With r²SCAN, we obtain for O interstitial in an electrode/dielectric/electrode stack of amorphous ZrO2 between TiN(001) (d = 2.0 Å from the electrode's outermost plane, interface 2, 8.6×10¹³ cm^-2) (remark: one site in one model; the defect moves or rebonds away from this site; includes a wider rearrangement of the stack; not checked against measurements) an E_form (EF = electrode Fermi level, μ referenced to molecular O2) of -4.78 eV.
With r²SCAN+rVV10, we obtain for t-BaTiO3(001) (space group P4mm) between Ni-terminated NiAl(001) electrodes in short circuit (16 cation planes thick, ending in TiO2 below and BaO above, CsCl-type NiAl strained to fit the film, abrupt single-domain model, polarized toward the top interface, reached by spontaneous reversal from the opposite polarity, planes counted from the interface that the polarization points away from) (remark: not checked against measurements) a mean Bader charge per cation in cation plane 7 of 2.29 e, a mean Bader charge per cation in cation plane 8 of 1.56 e, a mean Bader charge per cation in cation plane 9 of 2.29 e, a mean Bader charge per cation in cation plane 10 of 1.56 e, a mean Bader charge per cation in cation plane 11 of 2.29 e and a mean Bader charge per cation in cation plane 12 of 1.56 e.
Calculations on CCHCCHCO* dissociation into CHCCHC* and CO* on Ir(111) with rev-vdW-DF2 (remark: not checked against measurements) yield a reaction energy for separately adsorbed reactants and products of -0.67 eV.
Calculations on an Al-on-Ga substitution (AlGa) in ZnInGaO4 (indium gallium zinc oxide) [R3m] (ordered structure, neutral charge state) with r²SCAN yield an on-site force constant of Al along the softest direction of 15.8 eV/Å², an Al self-force constant in the principal direction of intermediate stiffness of 22.8 eV/Å² and an on-site force constant of Al along the stiffest direction of 22.8 eV/Å².
With optB88-vdW//rev-vdW-DF2, we obtain for atomic O on CO-precovered Mo(110) (7.1 CO/nm²) (in-plane cell area 1.12 nm²) (remark: the same calculation in rev-vdW-DF2 missed its lab check on clean surfaces) an energy of formation from H2O(g) and H2(g) of -1.73 eV and a change in E_ads with respect to the pristine surface (positive = less strongly bound) of 0.18 eV.
Calculations on the band of the antisymmetric C-H stretch of CH3 bonded to Si (2 modes per cell) at the reacting site after the step SiH3CH3(g) → SiH2CH3* + H* (at neighbouring atoms of two dimers in one row (bare Si and bare Ge)) on clean (2 × 1) Si(001) surface (in-plane cell area of 2.4 nm²) with rev-vdW-DF2 (remark: the product may have lower forms) yield a mean length of the bonds involved in the stretch of 1.103 Å.
Calculations on atomic O adsorbed on bare wurtzite ZnO(10-10) (θ = 0.75 nm⁻²) with r²SCAN+rVV10 (remark: a bond of the surface opens) yield an adsorbate net charge from Bader analysis of -0.57 e, a vacuum energy level shift on adsorption of 0.28 eV and a size of the Hirshfeld-partitioned spin moment on the adsorbed species of 0.00 Bohr magnetons.
Calculations on the thermal ALD cycle Ru(tmm)(CO)3 / purge / H2O / purge for Ru on Ru(0001) (doses: 10 Pa for 2 s then 100 Pa for 10 s, with 5 s purges, tmm: trimethylenemethane) with a mean-field microkinetic model on optB88-vdW//rev-vdW-DF2 (worse than guessing on published processes) (remark: this model missed its lab check; the model has no sink for the precursor's carbon, so any that stays limits growth; self-limited growth) yield a net growth per cycle (GPC) of Ru at 300 °C of 4.2 atoms/nm².
Calculations on randomly distributed Ni vacancies in NiSi (nickel monosilicide) [Pnma] (c = 12.0/100 per lattice site, or 24% relative to Ni sites only) with GGA-PBEsol (remark: a cell changed shape, which a film might not allow) yield a closest Ni···Ni contact of 2.48 Å, a closest Ni···Si contact of 2.18 Å and a closest Si···Si contact of 2.39 Å.
With PBEsol (partly with r²SCAN force constants) + T-matrix and Boltzmann transport, we obtain for C at an interstitial site (C_{i}) in zinc-blende boron phosphide [F-43m] (q = +1, 1 unpaired spin, without phonon-carrier scattering) (remark: the same calculation in r2SCAN missed its lab check on dopants that give free carriers; leaves out scattering by the defect's spin or reorientation; from a small supercell, whose images affect the defect strongly) a lattice heat conductivity for 1 × 10¹⁷ defects per cubic centimetre at room temperature of 493 W m-1 K-1, a 300 K lattice thermal conductivity at a defect density of 1E18 cm-3 of 472 W m-1 K-1, a lattice thermal conductivity at room temperature for a defect concentration of 1 × 10¹⁹ cm⁻³ of 360 W m-1 K-1, a κ_latt(300 K) at a defect concentration of 1×10²⁰ cm⁻³ of 179 W m-1 K-1 and a κL at room temperature with 1 × 10²¹ defects/cm³ of 65.6 W m-1 K-1.
Calculations on an O atom (bonded to 1 In and 2 Zn at 1.90 to 2.09 Å) in In-Ga-Zn oxide (amorphous, 2:1:3 metal atomic ratio) (undefected host, quenched structure no. 2) with r²SCAN (remark: such values missed their lab check; a learned potential made the glass) yield a nuclear quadrupole coupling constant C_Q of ¹⁷O of 3.13 MHz and a quadrupolar asymmetry of 0.47.
With r²SCAN, we obtain for S substituting for Si at the coincidence interface of C54 TiSi2(001) with Si-terminated 3C-SiC(111) (one solute per 0.59 nm² of interface, 3:7 surface-cell match, rotation angle 10.7°, SiC under 1.6% and 1% in-plane strain, a shortest, c longest) (remark: not checked against measurements; an idealized interface, with no sites tried inside the SiC) a bulk-to-free-surface segregation energy of a substitutional solute, bulk TiSi2 to TiSi2 fracture surface (negative ⇒ segregation favoured) of -1.70 eV.
With r²SCAN-D4/SMD//B3LYP-D4 with 12 explicit outer waters, we obtain for the complexation equilibrium [Zn(H2O)6]²⁺ + C4H2O4²⁻ ⇌ [Zn(C4H2O4)(H2O)5] + H2O in water (ligand, in any protonation state: maleate) (remark: the same calculation in ωB97M-V/SMD missed its lab check; the method's mean absolute error on like measurements is 1.9 log units) a log₁₀ K_bind (25 °C) of 6.1.
With GGA-PBEsol, we obtain for SiC [P63mc] (4H polytype, in compression along [2-1-10], other stresses relaxed) (remark: past the first instability in r2SCAN) a compressive Cauchy stress at a compressive strain of 18% of 122.1 GPa, a compressive Cauchy stress at a compressive strain of 19.2% of 125.6 GPa, a compressive Cauchy stress at a compressive strain of 20% of 124.1 GPa, a compressive Cauchy stress at a compressive strain of 20.5% of 121.1 GPa, a compressive Cauchy stress at a compressive strain of 21% of 118.8 GPa and a compressive Cauchy stress at a compressive strain of 22% of 108.6 GPa.
Calculations on a surface Si atom (bonded to 3 O, and to C of the adsorbate; 0.9 Å below the adsorbate-free surface's top heavy atom) beside reacted AlMe3 (split into C2H6Al (on O) and CH3 (on Si)) on am-SiO2 with a surface OH concentration of 4.1 per nm² (θ = 0.69 nm⁻²) with HSE06 ΔSCF on r²SCAN+rVV10 geometries (remark: its lab check passed, but had no case like this; one small patch, and a learned potential made the glass; the surface is metastable, as it has a lower form; other products may be lower) yield a Si 2p3/2 BE (vs. E_vac of the adsorbate-free surface, one-point calibration to experiment) of 108.93 eV and a Si 2p3/2 binding energy shift relative to the substrate peak of 0.01 eV.
Calculations on D022 VNi3 [I4/mmm] (r2SCAN structure) with r²SCAN yield a (ρ₀λ)_a, constant mean free path of 12.4 ×10⁻¹⁶ Ω m², a c-axis ρ₀λ figure of merit in the constant-mean-free-path approximation of 11.4 ×10⁻¹⁶ Ω m² and a product of bulk resistivity and electron mean free path ρ0λ (constant λ, conductivity averaged over directions) of 12.0 ×10⁻¹⁶ Ω m².
Calculations on an Ag-on-Si substitution (AgSi) in α-silicon nitride (at the 6c position, 4 × N at ⟨d⟩ = 1.74 Å, Δμ = 0 for every species exchanged, relative to its elemental phase) with r²SCAN with HSE06 band edges (remark: not converged with the cell's size; not checked against measurements) yield a defect formation energy with EF halfway between the VBM and CBM of 8.27 eV and a thermodynamically stable charge state at EF = E_VBM + Eg/2 of -2 e.
With HSE, we obtain for a Sb-on-Cd substitution (SbCd) in wurtzite cadmium sulphide a nearest-neighbor Sb-S distance (charge state +3) of 2.36 Å, a Sb dopant offset from the lattice site at q = +3 of 0.02 Å, a nearest-neighbor Sb-S distance (charge state +2) of 2.51 Å, a Sb dopant offset from the lattice site at q = +2 of 0.04 Å, a nearest-neighbor Sb-S distance (charge state +1) of 2.60 Å and a Sb dopant offset from the lattice site at q = +1 of 0.07 Å.
Calculations on a surface Hf atom (bonded to 6 O and N; 1.6 Å below the surface's top heavy atom; one of 4 alike) of aminated monoclinic HfO2(001), with 3.8 bridging NH2 and 3.8 bridging OH per nm² with PBEsol ΔSCF on r²SCAN+rVV10 geometries (remark: its lab check passed, but had no case like this; the surface is metastable, as it has a lower form; its calibration, in a metal, may not carry over; less sure for a transition metal in a compound) yield a Hf 4f7/2 binding energy (referenced to the vacuum level, calibrated to one measured line) of 20.43 eV.
With rev-vdW-DF2//r²SCAN+rVV10, we obtain for the reaction H* + H* → H2(g) (recombinative desorption) at the two atoms of one dimer (Si-H and Si-H) on otherwise clean Si(001)-2×1, with one Ga atom in the nearest like top site that isn't bonded to the site (2.36 nm² cell) (remark: not checked against measurements) a reaction energy with products at infinite separation of 1.82 eV, a pre-desorption reaction energy (to adsorbed products) of 1.76 eV and an E_des (product) of 0.06 eV.
With r²SCAN, we obtain for an O atom (bonded to 4 In; 2.51 Å from the defect) at an O vacancy holding one H (charge -1; as H on metal; the missing O was bonded to 4 In; nearest metals In at 2.1 Å, In at 2.3 Å, In at 2.3 Å, In at 2.6 Å and Ga at 3.1 Å) in amorphous In-Ga mixed oxide with a molar In-to-Ga ratio of 1:1 (remark: not checked against measurements; a learned potential made the glass; it may ionize in a larger cell; metals trap two of the electrons, and in HSE06 such forms are almost never as stable as charge +1; without the cell's charged background, about 0.2 eV higher per unit of positive charge; with the core hole its sign may differ) an initial-state O 1s core-level binding energy shift relative to the O average in the defect-free film of 0.17 eV and an O 1s binding energy shift without final-state effects, relative to the same atom in the absence of the defect of 0.14 eV.
With r²SCAN, we obtain for a P-on-O substitution (PO) in alpha-aluminum oxide [R-3c] (spin magnetic moments of 0 and 1 μB in charge states +3 and +2, respectively, metastable in charge state +2) (remark: it has rearranged away from the named sites; one charge is never the lowest (negative U); such barriers missed their lab check, and real ones can be far lower) a classical electron capture barrier at charge +3 from the configuration coordinate diagram of 1.08 eV, a Marcus-theory energy barrier to electron capture, initial charge +3 of 0.42 eV, a classical barrier for hole capture at charge state +2 (configuration-coordinate diagram) of 2.17 eV and an Eb (Marcus), hole capture, q = +2 of 0.59 eV.
Calculations on Au4Al [P213] (r2SCAN-optimized geometry) with r²SCAN + Boltzmann transport with a constant mean free path (remark: not checked against measurements) yield a transverse orbital magnetoresistance Δρ/ρ at Bλ = 100 T nm (averaged over three axes) of 4.1 %, a transverse orbital magnetoresistance Δρ/ρ at Bλ = 1000 T nm (averaged over three axes) of 100 %, a longitudinal orbital magnetoresistance Δρ/ρ at Bℓ = 100 T nm, averaged over three axes of 1.9 % and a longitudinal orbital magnetoresistance Δρ/ρ at Bℓ = 1000 T nm, averaged over three axes of 28 %.
Calculations on the Σ19 (532)[-111] symmetric tilt grain boundary in bcc Ta with RPBE (remark: the same calculation in r2SCAN missed its lab check; may depend on the cell's size) yield an interfacial energy of the grain boundary of 0.943 J/m2.